Computed values

## CuAu-ordered AlAs2Ga
PBE results
remark: doubtful
mean electronic dielectric constant ε_∞: 12.10
directionally averaged long-wavelength refractive index: 3.479

## NiAg9 in P-6m2
r2SCAN results
theoretical density: 10.24 g cm⁻³
mean distance to the closest neighbouring atom: 2.811 angstrom
unit cell dimension a: 2.869 angstrom
c lattice constant: 23.42 angstrom
average Ag-site bond length (12 nearest neighbors): 2.880 angstrom

## orthorhombic BrMgNiP in No. 25
MACE-MPA-0 (machine-learned potential) results
remark: doubtful: it relaxed to a cell whose proportions differ from the given one's by over 8%
lowest zone-centre optic mode frequency (negative when imaginary): 28.38 cm-1

## orthorhombic O5S2Zn in No. 60
PBEsol results
theoretical density: 3.488 g cm⁻³
mean distance to the closest neighbouring atom: 1.611 angstrom
unit cell dimension a: 6.426 angstrom
lattice constant b: 10.10 angstrom
c lattice constant: 6.146 angstrom
average S-site bond length (3 nearest neighbors): 1.584 angstrom

## CsCNS in Pnma, +1.2% shear strain between [010] and [001]
PBEsol+D3(BJ) results
electron effective mass: 0.91 m_e

## orthorhombic Co2PdRuSi8 in No. 47, pressure: 16 GPa
PBE results
average DOS within approximately ±0.4 eV of the Fermi level: 0.295 states/eV per atom

## hexagonal C3InV4 in No. 194, (0001) biaxial strain, ε = +4.5%
PW91 results
average DOS within approximately ±0.4 eV of the Fermi level: 0.705 states/eV per atom

## monoclinic PSnTe3 in No. 14
PBE results
orientationally averaged effective hole mass (harmonic average): 1.213 m_e

## Rh in P63/mmc
PBEsol results
average DOS within approximately ±0.2 eV of the Fermi level: 1.445 states/eV per atom

## hexagonal LuPt5 in No. 191
PBEsol results
ΔH_f: -0.6 eV atom⁻¹

## rhombohedral Al2GaInO6 in No. 146, -0.8% uniaxial strain parallel to [0001]
HSE06@PBE results
computed minimum direct energy gap: 4.774 eV

## rhombohedral AlN2Y in No. 166, in the YScN2 lattice
SCAN results
electron effective mass: 0.38 m_e

## 4H-S2Sn
PET-OMAD-S+D3(BJ) (machine-learned potential) results
K_0: 44 GPa
expt.: S2Sn (P-3m1): bulk modulus 27.9 GPa

## cubic O4SiZr in No. 216
HSE06@PBE results
computed minimum direct energy gap: 6.463 eV

## tetragonal InLiO in No. 123, (110) biaxial strain, ε = +1.5%
PET-OMAD-S (machine-learned potential) results
remark: without LO-TO splitting
top zone-centre optical mode: 356 cm-1

## tetragonal O4SiSn in No. 113, (001) biaxial strain, ε = +0.75%
PBE results
orientationally averaged effective hole mass (harmonic average): 1.592 m_e
strain energy: 0.941 meV per atom
average of the two in-plane principal stresses (tension taken as positive): 2.301 GPa